Computed values

When CaNaSCl (R3m) is calculated with DFT (LDA), the volume is 22.6 Å³ per atom.
When Nb3MoS8 (R3m) is calculated with rVV10, the volume is 19.6 Å³ per atom.
When TiIrCu2 (P4/nmm) is calculated with DFT-PBEsol, the calculated band gap is 0.00 eV.
When TaPt2 (Cmcm) is calculated with DFT-HSE06, the density of states within about 0.4 eV of the Fermi level is 0.277 states/eV per atom.
When ICl3 (P-1) is calculated with r2SCAN+D3(BJ), the calculated smallest direct gap is 1.857 eV.
We ran PET-OMAD-S (machine-learned potential) on Sr2AgAuPSb (Cm) and found that its transverse speed of sound in a polycrystal is 2.167 km/s and its elastic Debye temperature is 244.8 K.
We ran DFT-HSE06 on Cs2AlCl5 (P4/mmm) and found that its volume is 34.4 Å³ per atom.
We ran r2SCAN+D3(BJ) on BaRh2Ga (R-3m) and found that its volume is 23.4 Å³ per atom.